Computed values

crystal; symmetry; case; theory; result; experiment
hexagonal Ta3InB2; P6_3/mmc, hexagonal; Hf_Ta center (3-fold site), on 1 of 18 sublattice sites; PBEsol; density of states within about 0.4 eV of the Fermi energy 0.295 states/eV per atom; -
NiAs-type NbS (10-10); P6_3/mmc, hexagonal; film 8.5 angstroms in thickness; PET-OMat-S (machine-learned potential); surface energy 0.8 J/m^2; -
tetragonal FeCo4Ni4 (001); I4/mmm, tetragonal; film 5.2 angstroms in thickness; r2SCAN; "density of states within about 0.2 eV of the Fermi energy 0.997 states/eV per atom; spin polarisation in the vicinity of the Fermi level -74.86 %; maximum local spin moment 3.290 μB"; -
Mg2GeO4; Pbam; (010) surface, 9.0 Å film; HSE06; calculated band gap 5.1 eV; Mg2GeO4 (spinel, Fd-3m): optical gap 5.1 eV (film, spectroscopic ellipsometry)